formula & functional & remark & log10 of the desorption rate constant in s⁻¹ (200 °C) & log10 of the desorption rate constant in s⁻¹ (300 °C) & log10 of the desorption rate constant in s⁻¹ (400 °C) \\
\hline
surface-bound Al(CH$_3$CH(CH$_2$)CH$_3$)F$_2$ on NiAl (100), Al-terminated & detailed balance with unit sticking on rev-vdW-DF2 & this method missed its lab check on binding energies & -9.3 & -4.6 & -1.3 \\